Within r²SCAN with HSE06 band edges, interstitial O in wolframite-type scandium orthoniobate (space group P2/c) (growth conditions giving the lowest defect formation energy) is found to have a formation energy with Fermi level in mid gap of 2.76 eV.